1. amorphous In-Ga oxide (In:Ga = 1:1), In atom (bonded to 6 O; 3.68 Å from the defect) at an O vacancy holding one H (charge +1; as H on metal; the missing O was bonded to 1 In and 2 Ga; nearest metals Ga at 1.6 Å, In at 2.1 Å, Ga at 2.1 Å, In at 3.5 Å and Ga at 3.7 Å): r2SCAN meta-GGA (remark: not checked against measurements; a learned potential made the glass; without the cell's charged background, about 0.2 eV higher per unit of positive charge; with the core hole its sign may differ) initial-state In 1s binding-energy shift (relative to its element's mean in the defect-free film) 0.26 eV, initial-state In 1s binding-energy shift (relative to the same atom without the defect) 0.14 eV